Simulation summary

Within r2SCAN, a neutral Cu vacancy (site 3 of 3) in Cu3Zn (C2/m) (32-atom cell) is found to have an average outward displacement of the defect's nearest neighbors of -0.026 Å and a maximum atomic displacement in the host lattice of 0.074 Å. A neutral Na-on-La antisite in NaSr2LaS4 (P2/m) (32-atom cell) was studied in r2SCAN, where its average outward displacement of the defect's nearest neighbors equals 0.098 Å and its maximum atomic displacement in the host lattice equals 0.110 Å. Zr_Sc^0 in Sc2Hf2Zr (R-3m) (simulation box of 35 atoms) was studied in r2SCAN, where its average outward displacement of the defect's nearest neighbors equals -0.030 Å and its maximum atomic displacement in the host lattice equals 0.036 Å. A neutral Zn vacancy in Ca3Pt7Zn2 (C2/m) (36-atom cell) was studied in r2SCAN, where its average outward displacement of the defect's nearest neighbors equals -0.029 Å and its maximum atomic displacement in the host lattice equals 0.276 Å. V_Ag^0 (next to 3 Ag, 1 S and 2 Te) in Ag2TeS (Pc) (simulation box of 32 atoms) was studied in r2SCAN, where its average outward displacement of the defect's nearest neighbors equals -0.089 Å and its maximum atomic displacement in the host lattice equals 0.905 Å. V_Al^0 (next to 6 Al and 6 Ta) in TaCrAlC (P-6m2) (simulation box of 32 atoms) was studied in PBEsol, where its average outward displacement of the defect's nearest neighbors equals -0.012 Å and its maximum atomic displacement in the host lattice equals 0.076 Å. Zn_Mg^0 (next to 1 Au, 3 Mg and 12 Zn) in Mg3AuZn8 (Cm) (simulation box of 36 atoms) was studied in r2SCAN, where its average outward displacement of the defect's nearest neighbors equals -0.014 Å and its maximum atomic displacement in the host lattice equals 0.053 Å. Within r2SCAN, Ir_Mg^0 in Mg3Y3IrCuZn (P3) (simulation box of 27 atoms) is found to have an average outward displacement of the defect's nearest neighbors of -0.094 Å and a maximum atomic displacement in the host lattice of 0.222 Å. A neutral Si vacancy (site 2 of 7) in SnGe2Si7 (P1) (30-atom cell) was studied in r2SCAN, where its average outward displacement of the defect's nearest neighbors equals -0.599 Å and its maximum atomic displacement in the host lattice equals 2.331 Å. Within r2SCAN, V_N^0 (site 2 of 5) in Ga5AlN5As (Cm) (simulation box of 36 atoms) is found to have an average outward displacement of the defect's nearest neighbors of -0.047 Å and a maximum atomic displacement in the host lattice of 0.327 Å. Within r2SCAN, V_Ta^0 in TaNb2SiC4 (P3m1) (simulation box of 32 atoms) is found to have an average outward displacement of the defect's nearest neighbors of 0.086 Å and a maximum atomic displacement in the host lattice of 0.125 Å. Within r2SCAN, V_Sn^0 (next to 6 In and 6 Sn) in In4Sn5 (I4/mmm) (simulation box of 27 atoms) is found to have an average outward displacement of the defect's nearest neighbors of -0.060 Å and a maximum atomic displacement in the host lattice of 0.305 Å. Within HSE06, a neutral Se vacancy (site 1 of 2) in CdZnSeTe (I212121) (32-atom cell) is found to have an average outward displacement of the defect's nearest neighbors of -0.091 Å and a maximum atomic displacement in the host lattice of 0.711 Å. V_O^0 (site 3 of 3) in Y2HfO5 (C2/c) (simulation box of 32 atoms) was studied in HSE06, where its average outward displacement of the defect's nearest neighbors equals 0.017 Å and its maximum atomic displacement in the host lattice equals 0.053 Å. Within r2SCAN, a neutral Zn vacancy in CaZn2P2 (P-3m1) (30-atom cell) is found to have an average outward displacement of the defect's nearest neighbors of 0.023 Å and a maximum atomic displacement in the host lattice of 0.136 Å. V_O^0 (site 2 of 6) in Ta2NbVO10 (Amm2) (simulation box of 28 atoms) was studied in HSE06, where its average outward displacement of the defect's nearest neighbors equals 0.175 Å and its maximum atomic displacement in the host lattice equals 0.852 Å. Pd_Rh^0 in RhPd3 (Pm-3m) (simulation box of 32 atoms) was studied in r2SCAN, where its average outward displacement of the defect's nearest neighbors equals 0.019 Å and its maximum atomic displacement in the host lattice equals 0.019 Å. Within r2SCAN, V_S^0 (site 3 of 4) in CdZnSSe (R3m) (simulation box of 48 atoms) is found to have an average outward displacement of the defect's nearest neighbors of -0.470 Å and a maximum atomic displacement in the host lattice of 0.710 Å. A neutral Cd vacancy (next to 1 S and 3 Te) in CdZn3STe3 (Pm) (32-atom cell) was studied in r2SCAN, where its average outward displacement of the defect's nearest neighbors equals -0.186 Å and its maximum atomic displacement in the host lattice equals 0.278 Å. V_Si^0 (next to 3 Mo, 5 Si and 2 Ta) in Ta2MoGe2Si4 (C2) (simulation box of 27 atoms) was studied in r2SCAN, where its average outward displacement of the defect's nearest neighbors equals -0.015 Å and its maximum atomic displacement in the host lattice equals 0.165 Å. Ag_Bi^0 in AgZnBi (C2/m) (simulation box of 24 atoms) was studied in PBEsol (remark: doubtful: a reported test of magnetic order or of stability may not show what is said of it), where its average outward displacement of the defect's nearest neighbors equals -0.213 Å and its maximum atomic displacement in the host lattice equals 1.345 Å. V_Pd^0 in SrPdMnGe2 (I-4m2) (simulation box of 25 atoms) was studied in r2SCAN, where its average outward displacement of the defect's nearest neighbors equals -0.036 Å and its maximum atomic displacement in the host lattice equals 0.058 Å. V_O^0 (4-fold site) in Sc6NbO12 (R-3) (simulation box of 38 atoms) was studied in r2SCAN, where its average outward displacement of the defect's nearest neighbors equals 0.245 Å and its maximum atomic displacement in the host lattice equals 0.419 Å. P_N^0 in Al8NP7 (P-4m2) (simulation box of 64 atoms) was studied in r2SCAN, where its average outward displacement of the defect's nearest neighbors equals 0.357 Å and its maximum atomic displacement in the host lattice equals 0.357 Å.